Computed values

Crystal & Symmetry & Case & Functional & Remark & Apparent carrier concentration from the magnitude of the mean Hall coefficient at 295 K [×10²² cm⁻³] & Hall mobility per nm of mean free path at 295 K [cm²/Vs] \\
\hline
Li2AuIn & F-43m & r2SCAN structure & LAK + Boltzmann transport with a constant mean free path & the same calculation in r2SCAN missed its lab check & 9.84 & 0.648 \\
MgGa2 & P63/mmc & r2SCAN structure & PBEsol + Boltzmann transport with a constant mean free path & the same calculation in r2SCAN missed its lab check & 1.87 & 2.35 \\
HfGe2 & Cmcm & r2SCAN structure, axes c < a < b & LAK + Boltzmann transport with a constant mean free path & the same calculation in r2SCAN missed its lab check; so anisotropic that a polycrystal's value can lie far from the mean & 0.302 & 9.63 \\
SrNiGe2 & Cmcm & r2SCAN structure, axes c < a < b & PBEsol + Boltzmann transport with a constant mean free path & the same calculation in r2SCAN missed its lab check; so anisotropic that a polycrystal's value can lie far from the mean & 5.13 & 0.910 \\
half-Heusler MgCuSn & - & after r2SCAN structural relaxation & r²SCAN + spin-orbit coupling + Boltzmann transport with a constant mean free path & the same calculation in r2SCAN missed its lab check & 3.11 & 1.84 \\
LuRu & Pm3̄m & after r2SCAN structural relaxation & r²SCAN + Boltzmann transport with a constant mean free path & this method missed its lab check & 5.78 & 1.54 \\
Sc₃Rh₅B₂ & P4/mbm & after r2SCAN structural relaxation & r²SCAN + spin-orbit coupling + Boltzmann transport with a constant mean free path & the same calculation in r2SCAN missed its lab check; so anisotropic that a polycrystal's value can lie far from the mean & 0.626 & 5.51 \\
KPb2 & P63/mmc & r2SCAN structure & r²SCAN + Boltzmann transport with a constant mean free path & this method missed its lab check; the bands' parts of the mean Hall coefficient nearly cancel, so unequal scattering could change even its sign & 4.93 & 0.575 \\
SrPtGe & P213 & r2SCAN structure & r²SCAN + spin-orbit coupling + Boltzmann transport with a constant mean free path & the same calculation in r2SCAN missed its lab check & 0.570 & 2.57 \\
CsCl-type TiOs & - & after r2SCAN structural relaxation & r²SCAN + Boltzmann transport with a constant mean free path & this method missed its lab check & 1.78 & 1.60 \\
perovskite LaPdO₃ & - & crystal structure from r2SCAN, cell edges c, a, b in order of increasing length & HSE06 + Boltzmann transport with a constant mean free path & the same calculation in r2SCAN missed its lab check; the mean Hall coefficient's sign depends on the scattering that is assumed; so anisotropic that a polycrystal's value can lie far from the mean & 3.42 & 0.946 \\
hafnium lead carbide (Hf₂PbC) & P6₃/mmc & after r2SCAN structural relaxation & PBEsol + Boltzmann transport with a constant mean free path & the same calculation in r2SCAN missed its lab check; so anisotropic that a polycrystal's value can lie far from the mean & 3.55 & 1.31 \\
B2 ScCu & Pm-3m & r2SCAN structure & r²SCAN + Boltzmann transport with a constant mean free path & this method missed its lab check; the bands' parts of the mean Hall coefficient nearly cancel, so unequal scattering could change even its sign & 20.9 & 0.320 \\
LaMgAg & P6̄2m & after r2SCAN structural relaxation & r²SCAN + spin-orbit coupling + Boltzmann transport with a constant mean free path & the same calculation in r2SCAN missed its lab check & 3.23 & 1.14 \\
CaF2-type platinum dialuminide & - & after r2SCAN structural relaxation & r²SCAN + Boltzmann transport with a constant mean free path & this method missed its lab check & 12.0 & 0.633 \\
LuOsB₂ & Pnma & DFT-r2SCAN optimised structure, b_0 < a_0 < c_0 & r²SCAN + spin-orbit coupling + Boltzmann transport with a constant mean free path & the same calculation in r2SCAN missed its lab check & 2.72 & 0.516 \\